| Formula | Case | Functional | Result |
|---|---|---|---|
| the second transition state in the aqueous cleavage of the Hf-N bond of HfF3-NHHf(OH)3 (a cluster model of the oxidised surface of a nitride of Hf) by H2O2 (keeping its O-O bond) | 3 further explicit waters, etchant at 1 mol/L, a path on which the metal first binds the new group; at this point: H transfer | B3LYP-D4/C-PCM | length of the Hf–N bond to the leaving group 2.304 Å; absolute value of the imaginary frequency 246 1/cm |
| the first transition state in the aqueous cleavage of the Hf-N bond of HfF3-NHHf(OH)3 (a cluster model of the oxidised surface of a nitride of Hf) by H3PO4 | 3 further explicit waters, etchant at 1 mol/L, a path on which the metal first binds the new group; at this point: Hf-O forms | B3LYP-D4/C-PCM | length of the Hf–N bond to the leaving group 2.228 Å; absolute value of the imaginary frequency 72 1/cm; incipient Hf–O bond length 3.134 Å; attack angle relative to the bond to the leaving group 74 deg |
| Hf(N(CH₃)₂)4·N₂H₄ reactant complex preceding gas-phase protolysis to Hf(N(CH₃)₂)3(NH₂NH) + HN(CH₃)₂ | singlet state | ωB97X-D3(BJ) | interatomic distance R(Hf-N) for the bond cleaved during the reaction 2.08 Å; bond order (Mayer) of the Hf–N bond broken on going from reactants to products 0.94; interatomic distance R(H-N) for the bond cleaved during the reaction 1.02 Å; bond order (Mayer) of the H–N bond broken on going from reactants to products 0.98; r_Hf–N (bond formed during the reaction) 2.52 Å; Mayer bond index of the Hf-N bond that the reaction creates 0.31 |